Simulation summary

NaPrMn₂O₆ [I4/mmm] / DFT-r2SCAN (remark: 4f moments left out) / net magnetic moment: 0.0 μB/atom
Pb₂MgF₆ [Aea2] / DFT-PBE / net magnetic moment: 0.0 μB/atom
RbPd₃As₂ [C2/m] / r²SCAN+rVV10 / net magnetic moment: 0.0 μB/atom
K2P4O11 [Pba2] / DFT-r2SCAN / net magnetic moment: 0.0 μB/atom